First-principles data

| crystal | case | functional | remark | electron affinity [eV] |
|---|---|---|---|---|
| AuAlSe2 | 2D form, +3% in-plane biaxial strain | DFT-LDA | doubtful | 4.57 |
| GeBiSbSe4 | sheet | HSE06@PBE | - | 4.62 |
| HfSSe | 2D form | rSCAN | doubtful | 5.02 |
| MgP2TiS6 | sheet | GGA-PBE | not the ground state | 4.39 |
| AlN | sheet, -1.6% uniaxial strain along a shortest lattice vector | GGA-PBEsol | - | 2.41 |
| ordered Ge0.5Sn0.5Se2 | 2D form | GGA-PBEsol | - | 5.52 |
| PbI2 | sheet | HSE06@PBE | - | 3.74 |
| Hf3SnSSe7 | 2D form | GGA-PBE | - | 5.61 |
| Sn2SSe | sheet | r2SCAN meta-GGA | doubtful: the k-points may have missed a band edge, or a crossing of bands | 3.02 |
| GeO2 | sheet | GGA-PBE | - | 5.39 |
| PbMgO2 | 2D form | PBE0@PBE | - | 1.62 |
| SnS2 (tin disulfide) | 2D form | PBE+D3(BJ) | - | 5.17 |
| WS2 | sheet, +2% biaxial strain in its plane | r2SCAN meta-GGA | - | 4.39 |
| Bi2S3 (bismuth sulfide) | 2D form, same cell size and shape as Bi2Se3 | GGA-PBEsol | - | 4.74 |
| ordered W0.5Mo0.5STe | 2D form | SCAN | - | 3.91 |
| BiInSe3 | 2D form, uniaxial strain of +1.2% in the sheet plane, transverse to the shortest primitive vector | HSE06@PBE | - | 4.92 |